Calculated properties

Crystal	Space group	Theory	Result
SrGa$_{2}$Bi	#123	PBEsol	C$_{33}$ 62.22 GPa; C$_{44}$ 30.41 GPa; ν (Hill average) 0.272; v$_{L}$ (polycrystal) 3.160 km s⁻¹; transverse sound velocity v$_{t}$ of the polycrystalline aggregate 1.768 km s⁻¹; Debye temperature (elastic) 199.7 K
MnRuAl	#129	PBEsol	C$_{33}$ 296.2 GPa; C$_{44}$ 193.2 GPa; ν (Hill average) 0.266; v$_{L}$ (polycrystal) 7.069 km s⁻¹; transverse sound velocity v$_{t}$ of the polycrystalline aggregate 3.989 km s⁻¹; Debye temperature (elastic) 572.9 K
InScO$_{3}$	#194	LDA	C$_{33}$ 273.7 GPa; C$_{44}$ 67.30 GPa; ν (Hill average) 0.340; v$_{L}$ (polycrystal) 6.898 km s⁻¹; transverse sound velocity v$_{t}$ of the polycrystalline aggregate 3.398 km s⁻¹; Debye temperature (elastic) 491.8 K
BaIrRhB$_{2}$	#119	HSE06	C$_{33}$ 134.1 GPa; C$_{44}$ 28.33 GPa; ν (Hill average) 0.246; v$_{L}$ (polycrystal) 4.687 km s⁻¹; transverse sound velocity v$_{t}$ of the polycrystalline aggregate 2.721 km s⁻¹; Debye temperature (elastic) 346.1 K
BaTeWO6	P3	r2SCAN	C$_{33}$ 40.89 GPa; C$_{44}$ 27.77 GPa; ν (Hill average) 0.338; v$_{L}$ (polycrystal) 3.398 km s⁻¹; transverse sound velocity v$_{t}$ of the polycrystalline aggregate 1.683 km s⁻¹; Debye temperature (elastic) 221.7 K
NaVCl$_{6}$	#148	PBEsol	C$_{33}$ 31.08 GPa; C$_{44}$ 4.53 GPa; ν (Hill average) 0.288; v$_{L}$ (polycrystal) 2.133 km s⁻¹; transverse sound velocity v$_{t}$ of the polycrystalline aggregate 1.164 km s⁻¹; Debye temperature (elastic) 130.7 K
AgZn$_{2}$AlSe$_{4}$	#121	PBEsol	C$_{33}$ 82.12 GPa; C$_{44}$ 32.02 GPa; ν (Hill average) 0.336; v$_{L}$ (polycrystal) 4.276 km s⁻¹; transverse sound velocity v$_{t}$ of the polycrystalline aggregate 2.127 km s⁻¹; Debye temperature (elastic) 249.2 K
HfCr$_{2}$N	#129	PBEsol	C$_{33}$ 458.6 GPa; C$_{44}$ 12.89 GPa; ν (Hill average) 0.378
Ag9Pt	P4/mmm	PBEsol	C$_{33}$ 161.5 GPa; C$_{44}$ 52.34 GPa; ν (Hill average) 0.361; v$_{L}$ (polycrystal) 3.951 km s⁻¹; transverse sound velocity v$_{t}$ of the polycrystalline aggregate 1.840 km s⁻¹; Debye temperature (elastic) 242.6 K
Zr$_{3}$CN	#155	PBEsol	C$_{33}$ 351.7 GPa; C$_{44}$ 106.4 GPa; ν (Hill average) 0.285; v$_{L}$ (polycrystal) 6.949 km s⁻¹; transverse sound velocity v$_{t}$ of the polycrystalline aggregate 3.811 km s⁻¹; Debye temperature (elastic) 518.0 K
Y$_{3}$Zn$_{2}$Al	#123	HSE06	C$_{33}$ 91.04 GPa; C$_{44}$ 63.51 GPa; ν (Hill average) 0.227; v$_{L}$ (polycrystal) 4.842 km s⁻¹; transverse sound velocity v$_{t}$ of the polycrystalline aggregate 2.877 km s⁻¹; Debye temperature (elastic) 332.6 K
Cs$_{3}$NaMo$_{2}$O$_{8}$	#164	PBEsol	C$_{33}$ 68.83 GPa; C$_{44}$ 8.62 GPa; ν (Hill average) 0.298; v$_{L}$ (polycrystal) 3.091 km s⁻¹; transverse sound velocity v$_{t}$ of the polycrystalline aggregate 1.659 km s⁻¹; Debye temperature (elastic) 203.1 K
Rh3NiAl4	P4/mmm	PBEsol	C$_{33}$ 262.7 GPa; C$_{44}$ 121.2 GPa; ν (Hill average) 0.302; v$_{L}$ (polycrystal) 6.491 km s⁻¹; transverse sound velocity v$_{t}$ of the polycrystalline aggregate 3.458 km s⁻¹; Debye temperature (elastic) 491.7 K
Cd$_{2}$SnSiBi$_{4}$	#82	LDA	C$_{33}$ 55.76 GPa; C$_{44}$ 22.48 GPa; maximum zone-centre phonon frequency ω$_{max}$ of the modelled cell 292.6 1/cm; ν (Hill average) 0.328; v$_{L}$ (polycrystal) 2.975 km s⁻¹; transverse sound velocity v$_{t}$ of the polycrystalline aggregate 1.506 km s⁻¹
HfVAl$_{6}$	#123	PBEsol	C$_{33}$ 244.2 GPa; C$_{44}$ 103.0 GPa; ν (Hill average) 0.173; v$_{L}$ (polycrystal) 6.947 km s⁻¹; transverse sound velocity v$_{t}$ of the polycrystalline aggregate 4.367 km s⁻¹; Debye temperature (elastic) 572.0 K
BaMg$_{2}$P$_{2}$O$_{8}$	#147	WC	C$_{33}$ 102.6 GPa; C$_{44}$ 19.82 GPa; ν (Hill average) 0.364; v$_{L}$ (polycrystal) 5.765 km s⁻¹; transverse sound velocity v$_{t}$ of the polycrystalline aggregate 2.663 km s⁻¹; Debye temperature (elastic) 360.4 K
Na2AgAuTe2	P-6m2	HSE06	C$_{33}$ 23.84 GPa; C$_{44}$ 5.95 GPa; ν (Hill average) 0.338; v$_{L}$ (polycrystal) 2.721 km s⁻¹; transverse sound velocity v$_{t}$ of the polycrystalline aggregate 1.347 km s⁻¹; Debye temperature (elastic) 150.1 K
Ti$_{4}$W	#87	PBEsol	C$_{33}$ 230.6 GPa; C$_{44}$ 52.01 GPa; ν (Hill average) 0.336; v$_{L}$ (polycrystal) 5.061 km s⁻¹; transverse sound velocity v$_{t}$ of the polycrystalline aggregate 2.518 km s⁻¹; Debye temperature (elastic) 331.5 K
RuCu$_{2}$Al$_{4}$	#139	PBEsol	C$_{33}$ 168.8 GPa; C$_{44}$ 105.5 GPa; ν (Hill average) 0.292; v$_{L}$ (polycrystal) 6.436 km s⁻¹; transverse sound velocity v$_{t}$ of the polycrystalline aggregate 3.490 km s⁻¹; Debye temperature (elastic) 476.8 K
BeZnTe$_{2}$	#122	PBEsol	C$_{33}$ 82.31 GPa; C$_{44}$ 40.16 GPa; ν (Hill average) 0.261; v$_{L}$ (polycrystal) 4.192 km s⁻¹; transverse sound velocity v$_{t}$ of the polycrystalline aggregate 2.386 km s⁻¹; Debye temperature (elastic) 270.9 K
Y2TeS	P63/mmc	HSE06	C$_{33}$ 139.8 GPa; C$_{44}$ 69.60 GPa; ν (Hill average) 0.256; v$_{L}$ (polycrystal) 5.017 km s⁻¹; transverse sound velocity v$_{t}$ of the polycrystalline aggregate 2.872 km s⁻¹; Debye temperature (elastic) 326.8 K
LiInS2	I41/amd	PBEsol	C$_{33}$ 80.97 GPa; C$_{44}$ 34.29 GPa; ν (Hill average) 0.223; v$_{L}$ (polycrystal) 4.949 km s⁻¹; transverse sound velocity v$_{t}$ of the polycrystalline aggregate 2.955 km s⁻¹; Debye temperature (elastic) 367.8 K
SrMgZnSi$_{2}$	#119	HSE12s	C$_{33}$ 125.3 GPa; C$_{44}$ 51.85 GPa; ν (Hill average) 0.196; v$_{L}$ (polycrystal) 5.742 km s⁻¹; transverse sound velocity v$_{t}$ of the polycrystalline aggregate 3.529 km s⁻¹; Debye temperature (elastic) 421.0 K
K4SeTe	P4/mmm	PBEsol	C$_{33}$ 27.51 GPa; C$_{44}$ 7.15 GPa; ν (Hill average) 0.289; v$_{L}$ (polycrystal) 3.231 km s⁻¹; transverse sound velocity v$_{t}$ of the polycrystalline aggregate 1.761 km s⁻¹; Debye temperature (elastic) 170.4 K
LaPdSiN	#129	PBEsol	C$_{33}$ 295.8 GPa; C$_{44}$ 72.15 GPa; ν (Hill average) 0.311; v$_{L}$ (polycrystal) 5.591 km s⁻¹; transverse sound velocity v$_{t}$ of the polycrystalline aggregate 2.929 km s⁻¹; Debye temperature (elastic) 384.6 K
Ni$_{2}$In$_{2}$Ge	#164	PBEsol	C$_{33}$ 187.3 GPa; C$_{44}$ 57.25 GPa; direction-averaged ω$_{p}$ 4.904 eV; unscreened plasma energy in the basal plane 5.548 eV; intraband plasma energy for polarisation parallel to the c axis 3.251 eV; orientation-averaged ρλ product 15.76 10⁻¹⁶ Ω m²
ZnNi2In	P63/mmc	PBEsol	C$_{33}$ 227.1 GPa; C$_{44}$ 51.77 GPa; ν (Hill average) 0.321; v$_{L}$ (polycrystal) 4.933 km s⁻¹; transverse sound velocity v$_{t}$ of the polycrystalline aggregate 2.535 km s⁻¹; Debye temperature (elastic) 351.5 K
Cu$_{2}$TiP$_{2}$	#164	r2SCAN	C$_{33}$ 226.6 GPa; C$_{44}$ 71.42 GPa; ν (Hill average) 0.282; v$_{L}$ (polycrystal) 6.508 km s⁻¹; transverse sound velocity v$_{t}$ of the polycrystalline aggregate 3.583 km s⁻¹; Debye temperature (elastic) 490.4 K
Ga$_{3}$AsSb$_{2}$	#156	r2SCAN	C$_{33}$ 122.9 GPa; C$_{44}$ 33.35 GPa; ν (Hill average) 0.236; calculated Vickers hardness (empirical relation) 5.589 GPa; v$_{L}$ (polycrystal) 4.439 km s⁻¹; transverse sound velocity v$_{t}$ of the polycrystalline aggregate 2.608 km s⁻¹
BaCaBiTaO$_{6}$	#146	PBEsol	C$_{33}$ 154.2 GPa; C$_{44}$ 47.61 GPa; ν (Hill average) 0.307; v$_{L}$ (polycrystal) 5.032 km s⁻¹; transverse sound velocity v$_{t}$ of the polycrystalline aggregate 2.656 km s⁻¹; Debye temperature (elastic) 359.9 K
Y$_{6}$O	#162	PBEsol	C$_{33}$ 99.84 GPa; C$_{44}$ 29.76 GPa; ν (Hill average) 0.257; v$_{L}$ (polycrystal) 4.395 km s⁻¹; transverse sound velocity v$_{t}$ of the polycrystalline aggregate 2.513 km s⁻¹; Debye temperature (elastic) 279.2 K
La$_{2}$Cu	#164	HSE06	C$_{33}$ 63.53 GPa; C$_{44}$ 17.95 GPa; ν (Hill average) 0.360; v$_{L}$ (polycrystal) 2.697 km s⁻¹; transverse sound velocity v$_{t}$ of the polycrystalline aggregate 1.260 km s⁻¹; Debye temperature (elastic) 134.7 K